First-principles data

Compound	Symmetry	Case	Method	Remark	Result
InBNP	P3m1	-	DFT (PBEsol)	without LO-TO splitting	highest zone-center phonon frequency 923 cm⁻¹
Mg3CdZn2O6	Cm	-	DFT (PBEsol)	-	computed band gap 1.4 eV
Pb2FeNbO6	Pmm2	spins alternating (100) planes	PBEsol+U	doubtful: it includes the strain energy of another functional's geometry	energy relative to the ferromagnetic start -150.5 meV per Fe atom
ordered AlP0.25As0.75	Pmm2	(001) biaxial strain, ε = -1.6%	DFT (PBEsol)	-	longest distance from P to its first shell of neighbours 2.383 Å; strain normal to the (001) plane 1.608 %